Crystal & Space group & Functional & Result \\
\hline
NbPt$_{4}$Se$_{8}$Te$_{2}$ & No. 156 & PBEsol+DMFT & maximum long-time d-shell magnetic moment in the paramagnetic phase 0.361 Bohr magnetons; maximum instantaneous local moment of a d shell 1.788 Bohr magnetons; quasiparticle mass enhancement 1/Z 1.153 \\
RbVN$_{2}$ & No. 227 & PBEsol & calculated band gap E$_{g}$ 0.58 eV \\